Simulation summary

HSE06+D3 gives monoclinic C14H24Si2 (space group C2/m) (at 1 GPa) a computed smallest direct gap of 5.683 eV and a hole mass (harmonic mean over directions) of 2.486 m_e.

MACE-MPA-0 (machine-learned potential) gives RuPd3Ge2Si2 (space group P4mm) (+1.5% biaxial strain in the (001) plane) an energy relative to the unstrained cell of 3.668 meV/atom and a mean in-plane stress, positive in tension of 2.606 GPa.